We ran r²SCAN+rVV10//rev-vdW-DF2 on the reaction MoCp(CO)3* → Mo(CO)3* + (Cp)* on Mo(110) (remark: this method puts whole depositions too far uphill) and found that its ΔE of reaction with adsorbates at infinite separation is 0.30 eV.
We ran rev-vdW-DF2//r²SCAN+rVV10 on the reaction NH2* + BuSH → SBu* + NH3 (BuSH = butanethiol) on silicon (100)-(2×1) surface in which every dimer carries one NH$_2$ group and one hydrogen atom (NH$_2$ always on the same side of the row) (slab cell with a surface area of 1.18 nm²) (remark: not checked against measurements) and found that its reaction energy to the adsorbed products, relative to the separated reactants is -0.79 eV, its overall reaction energy, separated reactants to separated products is -0.49 eV and its product desorption energy is 0.30 eV.
When the reaction cyclo[CH2CHCHCHCHCHCHCH]* + O* → cyclo[CCHCH2CHCHCHCHCH]* + OH* on Cu(111) is calculated with RPBE//rev-vdW-DF2 (remark: not checked against measurements), the ΔE of reaction with adsorbates at infinite separation is 0.33 eV.
We ran ωB97M-V//r²SCAN+rVV10 on the reaction Cl* + H* → HCl(g) (recombinative desorption) at the two atoms of one dimer (Ge-Cl and Ge-H) on otherwise H-covered Si(001)-2×1 (2.36 nm² cell) (remark: not checked against measurements) and found that its E$_{rxn}$ to fully separated products is 2.30 eV, its ΔE(ads. products), pre-desorption reaction energy is 2.00 eV and its E$_{des}$ of the gaseous product is 0.29 eV.
When the reaction Ti(CH3C(CH2)CH3)(N(CH3)2)2Cl* → Ti(N(CH3)2)2Cl* + CH3C(CH2)CH3* on Al-terminated γ-TiAl(110) is calculated with RPBE//rev-vdW-DF2 (remark: this method puts whole depositions too far uphill), the ΔE of reaction with adsorbates at infinite separation is -1.20 eV.
We ran HSE06-D3(BJ)//r²SCAN+rVV10 on the reaction O-[C3H9Si]* + Ta(NMe2)5 → O-Ta(NMe2)4* + [C3H9Si]NMe2 (Ta(NMe2)5 = pentakis(dimethylamido)tantalum) at a full inhibitor layer of (dimethylamino)trimethylsilane (bound by SiMe3(NMe2) + H* → SiC3H9* + C2H7N; 2.8 per nm²), less one molecule per cell, on non-crystalline SiO$_2$ with 4.1 surface OH groups per square nanometer (slab cell with a surface area of 1.45 nm²) (remark: not checked against measurements; one patch of a glass that a learned potential made; the slab has a lower form) and found that its reaction energy to the adsorbed products, relative to the separated reactants is -0.65 eV and its overall reaction energy, separated reactants to separated products is -0.06 eV.
We ran rev-vdW-DF2 on W(C$_2$H$_5$)F$_4$(ads) → WF$_4$(ads) + C$_2$H$_5$(ads) on W(110) (remark: this method puts whole depositions too far uphill) and found that its ΔE of reaction with adsorbates at infinite separation is -0.73 eV.
When the reaction [C4H9S]* + MoOCl4 → Cl* + [C4H9S]MoOCl3 at a full inhibitor layer of butanethiol (bound by BuSH → C4H9S* + ½ H2; 5.6 per nm²) on bare TiN(100) (1.78 nm² cell) is calculated with optB88-vdW//r²SCAN+rVV10 (remark: not checked against measurements; other bonds change too; the reference layer relaxed to a lower form), the overall reaction energy, separated reactants to separated products is 1.32 eV.
We ran RPBE//rev-vdW-DF2 on the elementary step Mo(NH$_3$)Br$_2$* → Mo(NH$_3$)Br* + Br* on β-Mo$_2$N(001) (Mo/N termination) (remark: this method puts whole depositions too far uphill) and found that its ΔE of reaction with adsorbates at infinite separation is 0.25 eV.
When the reaction H* + H* → H2(g) (recombinative desorption) at neighbouring atoms of two dimers in one row (Si-H and Sn-H) on H-covered Si(001)-2×1 (lateral cell area of 2.36 nm²) is calculated with RPBE//r²SCAN+rVV10 (remark: not checked against measurements), the E$_{rxn}$ to fully separated products is 1.23 eV, the ΔE(ads. products), pre-desorption reaction energy is 1.25 eV and the E$_{des}$ of the gaseous product is -0.02 eV.
When the elementary step cyclo[CH(SiI)CHCHCHCH]_ads → cyclo[CH(Si)CHCHCHCH]_ads + I_ads at the Si-terminated TaSi$_2$(10$\bar{1}$2) surface is calculated with rev-vdW-DF2 (remark: not checked against measurements; the surface itself rearranges), the ΔE of reaction with adsorbates at infinite separation is -0.70 eV.
When *HCN → *CH + *N on Ir(111) predosed with carbon to 3.9 atoms nm⁻² (lateral cell area: 1.03 nm²) is calculated with r²SCAN+rVV10//rev-vdW-DF2 (remark: not checked against measurements; the search may have missed a lower arrangement of the layer), the ΔE of reaction with adsorbates at infinite separation is -0.32 eV.
We ran rev-vdW-DF2 on loss of one Cl atom from adsorbed NbCl$_3$ to the surface, forming NbCl$_2$* and Cl*, on Si-terminated NbSi$_2$(10$\bar{1}$2) (remark: this method puts whole depositions too far uphill; the surface itself rearranges) and found that its ΔE of reaction with adsorbates at infinite separation is -0.12 eV.
When the reaction Si-N + H2S → Si-SH + H-N of one molecule with one Si-N bond in hydrogenated amorphous silicon carbonitride (SiCN:H) with 39% H (modelled as Si36N22C28H54) (lowest found in a search over such bonds) is calculated with PBE0-D3(BJ) on r²SCAN+rVV10 geometries (remark: the same calculation in r2SCAN+rVV10 missed its lab check on reaction energies; the glass is a bond-switching model), the reaction energy relative to the gas-phase molecule and the pristine glass (negative = exothermic) is -1.31 eV.
When adsorbed Ti(CH$_3$)$_2$ + adsorbed H → adsorbed Ti(CH$_3$) + adsorbed CH$_4$ on Al-terminated Al$_3$Ti(110) is calculated with optB88-vdW//rev-vdW-DF2 (remark: this method puts whole depositions too far uphill), the ΔE of reaction with adsorbates at infinite separation is 0.14 eV.
We ran rev-vdW-DF2 on the reaction cyclo[CCH2CH2CHCHCH2CH2CH]* → cyclo[CCH2CH2CHCHCHCH2CH]* + H* on Al-terminated θ-CuAl2(001) (remark: not checked against measurements) and found that its ΔE of reaction with adsorbates at infinite separation is 0.29 eV.
We ran RPBE//rev-vdW-DF2 on bond scission in adsorbed CCCC to give 2 C2* on Rh(211) (remark: not checked against measurements) and found that its ΔE of reaction with adsorbates at infinite separation is -0.75 eV.
When the reaction [C5H6O2]H* + Hf(OtBu)4 → [C5H6O2]Hf(OtBu)3* + tBuOH (Hf(OtBu)4 = tetrakis(tert-butoxo)hafnium) at a full inhibitor layer of acetylacetone (enol) (bound by Hacac → C5H7O2* + ½ H2; 2.5 per nm²), less one molecule per cell, on pristine Ru(0001) (slab cell with a surface area of 1.57 nm²) is calculated with rev-vdW-DF2//r²SCAN+rVV10 (remark: not checked against measurements), the reaction energy to the adsorbed products, relative to the separated reactants is -0.41 eV.
We ran r²SCAN+rVV10 on the reaction O-H* + (O)2Hf(C5H5)(NMe2)* → (O)3Hf(C5H5)* + HNMe2 (later ligand exchange; following O-H* + HfCp(NMe2)3 → O-Hf(C5H5)(NMe2)2* + HNMe2 and then O-H* + O-Hf(C5H5)(NMe2)2* → (O)2Hf(C5H5)(NMe2)* + HNMe2; the grafted Hf is bonded to three O of the surface) on hydroxylated monoclinic HfO2(-111), with 2.3 terminal OH and 2.3 bridging OH per nm² (1.31 nm² cell) (remark: not checked against measurements) and found that its E$_{rxn}$ to fully separated products is 1.47 eV, its ΔE(ads. products), pre-desorption reaction energy is 0.10 eV and its E$_{des}$ of the gaseous product is 1.37 eV.
When scission of surface-bound CH$_2$CH into surface-bound CH$_2$ and CH on the Ni/Si termination of NiSi(111) is calculated with optB88-vdW//rev-vdW-DF2 (remark: not checked against measurements), the ΔE of reaction with adsorbates at infinite separation is 0.40 eV.
We ran optB88-vdW//rev-vdW-DF2 on the reaction SiH2OC(CH3)(CHC(CH3)(O))* → SiHOC(CH3)(CHC(CH3)(O))* + H* on Sc/Si-terminated ScSi(010) (axes c < a < b) (remark: not checked against measurements; the program warned about an electronic state) and found that its ΔE of reaction with adsorbates at infinite separation is -0.25 eV.
We ran rev-vdW-DF2 on SiClI(ads) → SiI(ads) + Cl(ads) on hexagonal MoSi$_2$(10$\bar{1}$1) (Si termination) (remark: not checked against measurements; the surface itself rearranges) and found that its ΔE of reaction with adsorbates at infinite separation is -0.42 eV.
When the reaction Ir(CH$_2$CHCH$_2$)(CO)* → Ir(CH$_2$CHCH$_2$)* + CO* on Si-terminated IrSi(011) (axes b < a < c) is calculated with RPBE//rev-vdW-DF2 (remark: this method puts whole depositions too far uphill), the ΔE of reaction with adsorbates at infinite separation is 0.15 eV.
When the surface reaction CH$_3$C(C)C(C)CH$_3$(ads) → 2 CH$_3$CC(ads) on Ru/Si-terminated RuSi(110) (CsCl structure) is calculated with RPBE//rev-vdW-DF2 (remark: not checked against measurements), the ΔE of reaction with adsorbates at infinite separation is 0.78 eV.
We ran r²SCAN+rVV10//rev-vdW-DF2 on SiCl$_2$N(C(CH$_3$)(NCH(CH$_3$)$_2$))(CH(CH$_3$)$_2$)* dissociation on Si-terminated NiSi$_2$(111) (forming SiClN(C(CH$_3$)(NCH(CH$_3$)$_2$))(CH(CH$_3$)$_2$)* + Cl*) (remark: not checked against measurements) and found that its ΔE of reaction with adsorbates at infinite separation is -0.41 eV.
We ran rev-vdW-DF2//r²SCAN+rVV10 on the reaction O-H* + HfCl4 → O-HfCl3* + HCl at a full inhibitor layer of pyridine (bound by pyridine + H* → C5H6N*; 1.4 per nm²) on amorphous TiO2 with 4.1 OH per nm² (1.46 nm² cell) (remark: not checked against measurements; includes a rearrangement of the surface; one patch of a glass that a learned potential made; the reference layer relaxed to a lower form) and found that its overall reaction energy, separated reactants to separated products is -0.26 eV.
We ran optB88-vdW//rev-vdW-DF2 on the reaction Hf(N(CH3)2)2* → Hf(N(CH3)2)* + N(CH3)2* on Hf/N-terminated HfN(100) (remark: this method puts whole depositions too far uphill; the program warned about an electronic state) and found that its ΔE of reaction with adsorbates at infinite separation is 1.25 eV.
We ran optB88-vdW//rev-vdW-DF2 on the reaction Ir(EtCp)(cod)* + H* → Ir(cod)* + EtCpH* on Al/Ir-terminated IrAl(110) (EtCpH: 1-ethylcyclopentadiene, cod: 1,5-cyclooctadiene) (remark: this method puts whole depositions too far uphill) and found that its ΔE of reaction with adsorbates at infinite separation is -1.85 eV.
We ran rev-vdW-DF2 on SiF$_2$CH$_3$_ad → SiFCH$_3$_ad + F_ad on δ-Ni$_2$Si (100) (Ni-terminated, axes b < a < c) (remark: not checked against measurements) and found that its ΔE of reaction with adsorbates at infinite separation is 0.58 eV.
We ran RPBE//rev-vdW-DF2 on the reaction RhCl* + H* → Rh* + HCl* on Si-terminated MnP-type RhSi(011) (axes b < a < c) (remark: this method puts whole depositions too far uphill) and found that its ΔE of reaction with adsorbates at infinite separation is 1.21 eV.
We ran RPBE//rev-vdW-DF2 on NiO(CH$_2$CHCH$_2$)(ads) → Ni(CH$_2$CHCH$_2$)(ads) + O(ads) on the Ni(111) surface (remark: this method puts whole depositions too far uphill) and found that its ΔE of reaction with adsorbates at infinite separation is -0.28 eV.